DFT results

hybrid DFT (HSE06) gives InAl$_4$P$_3$As$_2$ (Imm2) ((001) in-plane biaxial strain of -2.4%) a lowest zone-center optical phonon frequency (negative if imaginary) of 65.71 cm-1. DFT (PBEsol) gives B-ditantalum pentoxide (C2/c) (6 GPa) a lowest zone-center optical phonon frequency (negative if imaginary) of 84.00 cm-1, a mean electronic dielectric constant ε$_∞$ of 5.760 and a directionally averaged long-wavelength refractive index of 2.400. In the lab, Ta2O5 (phase not stated) at ambient pressure shows an electronic permittivity of 4.84 (refractive index squared) and a refractive index of 2.24 (single crystal, at 514.5 nm). PET-MAD-S 1.6 (machine-learned potential) predicts that TaRu$_3$Ga$_2$ intermetallic (P4/mmm) has a lowest zone-center optical phonon frequency (negative if imaginary) of 80.42 cm-1. DFT (PBEsol) predicts that NaAgYInI$_6$ (R3) (under biaxial strain of +2% in the (0001) plane, other dimensions fixed) has a lowest zone-center optical phonon frequency (negative if imaginary) of 28.33 cm-1.